Calculated properties

At the MS2 level, LaPtBi2 (space group P4/nmm) shows a DOS near E_F (about ±0.2 eV) of 0.631 states/eV per atom. At the HSE12s level, rhombohedral ordered YTe0.5Se0.5 (space group R3m) (+1.5% uniaxial strain along [11-20]) shows a calculated energy band gap of 0.00 eV. At the r2SCAN meta-GGA level, Cs2MgPbSe3S (space group Cm) shows a volume per atom of 33.3 Å³ per atom. At the DFT (PBEsol) level, trigonal HgZn5S4Se2 (space group P3m1) shows a Debye temperature from elastic constants of 277.0 K. As measured, unstrained KTa0.5Nb0.5O3 (alloy) has a band gap of 3.6 eV. According to DD-r2SCANH+SOC, K2TaNbO6 (space group Imm2) (-2% biaxial strain in the (010) plane) (remark: doubtful: the cell's symmetry or starting geometry may have kept it from a lower structure) has a calculated energy band gap of 3.69 eV. At the vdW-DF-C09 level, orthorhombic SrCu2O3 (space group Cmmm) (at 5 GPa) shows a calculated energy band gap of 0.00 eV. According to HSE06 hybrid DFT, In4Al4SbAs7 (space group R3m) has a calculated lowest direct band-gap energy E_dir of 0.256 eV. According to DFT (PBEsol), monoclinic Mg2ZrIn (space group C2/m) has a DOS near E_F (about ±0.4 eV) of 0.475 states/eV per atom and a highest phonon frequency at q = 0 for the cell used in the calculation of 289.0 cm⁻¹.